Calculated properties

* one Cl2 molecule on free-standing monolayer h-BN with a ten-atom hole (two fused rings) whose 8 rim atoms each carry one H, the relaxed defect's two sides differ, and one is called the upper: RPBE-D3(0) on r2SCAN+rVV10 geometries (remark: r2SCAN+rVV10 missed its lab check on the few such cases measured; the molecule can also react with the sheet; partly strain, at r2SCAN+rVV10's lattice constant) barrier to pass through the sheet from its physisorption well on the upper side 0.20 eV, barrier from its well within the opening to the highest point of its way through 0.104 eV